DFT results

RbSr(CO₃)F (P6̄m2), wavelength: 1064
functional: at 1064 nm, PBE carried to HSE06's gap by Miller's rule
largest phase-matched effective d at 1064 nm: 1.62 pm/V
phase-matched d²/n³ at 1064 nm: 0.751 pm²/V²
powder's d at 1064 nm: 1.22 pm/V
largest d for like polarisations at 1064 nm: 1.76 pm/V

KHg(CO₃)F (P6̄), wavelength: 1064
functional: at 1064 nm, r²SCAN carried to HSE06's gap by Miller's rule
largest phase-matched effective d at 1064 nm: 5.29 pm/V
phase-matched d²/n³ at 1064 nm: 5.83 pm²/V²
powder's d at 1064 nm: 4.48 pm/V
largest d for like polarisations at 1064 nm: 6.49 pm/V

PON (P3₂), wavelength: 1064
functional: at 1064 nm, r²SCAN carried to HSE06's gap by Miller's rule
largest phase-matched effective d at 1064 nm: 0.36 pm/V
phase-matched d²/n³ at 1064 nm: 0.02 pm²/V²
powder's d at 1064 nm: 1.30 pm/V
largest d for like polarisations at 1064 nm: 1.74 pm/V

KGaS₂ (I4̄2d), wavelength: 1064
functional: at 1064 nm, PBE carried to HSE06's gap by Miller's rule
largest phase-matched effective d at 1064 nm: 0.00 pm/V
phase-matched d²/n³ at 1064 nm: 0.00 pm²/V²
powder's d at 1064 nm: 10.57 pm/V
largest d for like polarisations at 1064 nm: 14.44 pm/V

BeCO3·H2O (P1), wavelength: 1064
functional: at 1064 nm, r²SCAN carried to HSE06's gap by Miller's rule
largest phase-matched effective d at 1064 nm: 1.50 pm/V
phase-matched d²/n³ at 1064 nm: 0.59 pm²/V²
powder's d at 1064 nm: 1.04 pm/V
largest d for like polarisations at 1064 nm: 1.79 pm/V

BaH(BH₄) (P6₃mc), wavelength: 1064
functional: at 1064 nm, r²SCAN carried to HSE06's gap by Miller's rule
largest phase-matched effective d at 1064 nm: 0.44 pm/V
phase-matched d²/n³ at 1064 nm: 0.03 pm²/V²
powder's d at 1064 nm: 1.32 pm/V
largest d for like polarisations at 1064 nm: 3.22 pm/V

Ca₂ZnSi₃N₆ (P1), wavelength: 1064
functional: at 1064 nm, PBE carried to HSE06's gap by Miller's rule
largest phase-matched effective d at 1064 nm: 0.00 pm/V
phase-matched d²/n³ at 1064 nm: 0.00 pm²/V²
powder's d at 1064 nm: 2.07 pm/V
largest d for like polarisations at 1064 nm: 3.84 pm/V